First-principles data

- HfZrO4 (HZO) (Pc, no. 7), titanium–carbon complex (Ti(Hf)–C(O)), polar orthorhombic phase, Hf and Zr in alternate (001) planes, charge +1, spin 1/2, on the O site with 2 Hf and 1 Zr at a mean 2.11 Å, about C1 symmetry, nucleus: Hf with 6 O at 2.10 to 2.29 Å and 1 C at 2.29 Å, 2.29 Å from the atom with the most spin: r2SCAN on HSE06 geometries (remark: hardly checked against measurements for such a metal; this charge is never the stable one; the isotropic part lacks core polarization) isotropic hyperfine coupling constant of ¹⁷⁷Hf 52.3 MHz, dipolar ¹⁷⁷Hf hyperfine coupling constant T (A∥ = a_iso + 2T) 8.05 MHz
- monoclinic hafnium oxide (P21/c, no. 14), niobium–fluorine complex (Nb(Hf)–F(O)), charge -1, spin 1/2, on the O site with 3 Hf at a mean 2.08 Å, about C1 symmetry, nucleus: Hf with 7 O at 2.05 to 2.26 Å, 5.69 Å from the atom with the most spin: PBEsol on HSE06 geometries (remark: hardly checked against measurements for such a metal; this charge is never the stable one; the isotropic part lacks core polarization) isotropic hyperfine coupling constant of ¹⁷⁷Hf -2.82 MHz, dipolar ¹⁷⁷Hf hyperfine coupling constant T (A∥ = a_iso + 2T) 0.11 MHz
- alpha-alumina, oxygen–hafnium complex (O(i)–Hf(Al)), charge +2, spin 1/2, about C1 symmetry, nucleus: Hf with 7 O at 1.98 to 2.45 Å, part of the defect, 2.45 Å from the atom with the most spin: PBEsol on HSE06 geometries (remark: the isotropic part lacks core polarization) isotropic hyperfine coupling constant of ¹⁷⁷Hf -3.17 MHz, dipolar ¹⁷⁷Hf hyperfine coupling constant T (A∥ = a_iso + 2T) -0.29 MHz